Calculated properties

## TMS-functionalized α-cristobalite SiO2(101) with 2.4 O-TMS and 2.4 OH per nm², O atom (in a molecule with no bond to the surface; bonded to P; accepting an H bond from O) of intact adsorbed BuPO3H2, adsorbed at an areal density of 0.61/nm²
PBEsol ΔSCF on r²SCAN+rVV10 geometries results
remark: not checked against measurements; one of several forms of this termination
core-level O 1s binding-energy shift (relative to O bonded to P in gaseous BuPO3H2): -0.94 eV

## TiSi2 (Cmcm), S trapped at a vacancy of Si, the lowest of the inequivalent Si sites, S next to 8 Si and 4 Ti, including the vacancy's formation, S taken from H2S with release of H2, removed Si referred to the pure element
r2SCAN meta-GGA results
remark: not checked against measurements
solution energy (without zero-point energy): 1.10 eV
solution energy (with zero-point energy): 1.01 eV

## Al(Me-amd)(C2H5) adsorbed on NiAl(100) with Al termination, Me-amd: N,N'-dimethylacetamidinate
rev-vdW-DF2 results
remark: this method missed its lab check
formation energy (against Al(s), CH4(g), NH3(g) and H2(g)): 1.88 eV

## reaction of the H2F3⁻ anion with Si(OH)2F–OSi(OH)3 (model compound for SiO2) that cleaves the Si–O linkage in water, with 3 extra explicit water molecules and 1 M etchant, via an associative route other than the lowest route identified
PBE0-D3(BJ)/SMD//B3LYP-D4 results
remark: this method missed its lab check
Gibbs energy barrier at 25 °C (largest rise from the reactants or any minimum reached first): 41.0 kJ/mol

## rutile titania, Ni atom occupying a Ti lattice site, charge +2, spin 1, about Cs symmetry, nucleus: O with 1 Ni at 1.85 Å and 2 Ti at 1.95 to 1.98 Å, 2.79 Å from the atom with the most spin, mean of 2 alike
HSE06 hybrid DFT results
remark: a lower, rearranged state exists; the ground state is unsure
isotropic ¹⁷O hyperfine coupling a: 2.67 MHz
axial ¹⁷O hyperfine coupling b (A∥ = a + 2b): 1.56 MHz
quadrupole coupling eQVzz/h of ¹⁷O: -8.05 MHz
field-gradient asymmetry η: 0.46
net spin on the atom (in its Voronoi cell): -0.016 electrons
net s spin on the atom (in its PAW sphere): -0.001 electrons

## bare Mo(110) surface, band of the bend of CH bonded to two C, Mo and Pt (mixed with the rock of CH3 bonded to C; bend of CH bonded to two C and three Mo; one mode per cell) at the reacting site after the step Pt(MeCp)Me3 → Pt(MeCp)Me2* + Me*, 1.1 nm² per periodic cell
r²SCAN+rVV10 results
remark: not checked against measurements; other bonds also changed, which the equation doesn't show; the product may have lower forms
infrared intensity (per cell, field normal to the surface): 3.0 km/mol

## rearranged form of bare β-Si3N4(0001), one impact of a neutral 50 eV Ar atom, incident along the normal, on a line that passes 0.67 Å from N 0.5 Å below the top and 1.64 Å from Si 0.9 Å below the top, slab at 0 K, at the moment of the greatest force on the projectile
RPBE on r²SCAN geometries results
remark: not checked against measurements; one trajectory, not a mean
potential energy (relative to the slab at rest and the projectile far away): 9.89 eV

## free-standing (-111) slab of monoclinic (P21/c) ZrO2 with 6 cation layers, 2 H2O on each face, 1 Sr_Zr + 1 V_O per 44 Å² cell, dopants in the subsurface cation layer
r²SCAN on r²SCAN+rVV10 geometries results
remark: not checked against measurements; sensitive to the arrangement of H
change on doping in the vacuum-level step (face near the dopants minus far face): -0.62 eV

## B4 zinc(II) oxide, complex of a Ga atom occupying a Zn lattice site and an O vacancy defect, overall spin moment 0 μB when the defect charge is +3, 1 μB when it is +2, metastable arrangement when it is +3
HISS results
remark: one charge is never the lowest (negative U); the pair isn't bound at some charges; from an extrapolated curve; such values missed their lab check
relaxation energy (charge +2, from the geometry of charge +3): 1.31 eV
Huang Rhys factor (charge +2, from the geometry of charge +3): 55

## gaseous SiCl(NH2), name: amidochlorosilicon
binary-encounter-Bethe (BEB) theory on G0W0 levels//ωB97X-D3(BJ) results
remark: this method missed its lab check
peak total electron-impact ionization cross section: 9.73 Å²

## gas-phase ligand exchange Cu(dmap)2 + Al(CH3)3 → Cu(dmap)(CH3) + Al(dmap)(CH3)2, dmap: 1-dimethylamino-2-propoxide
PW6B95-D3(BJ)//ωB97X-D3(BJ) results
remark: not checked against measurements
reaction enthalpy at 298 K: -70.0 kJ/mol

## HfZrO4 (Cmmm), Sc on Zr's site
DD-RSH-CAM results
remark: this method missed its lab check
lowest stable charge: -1 e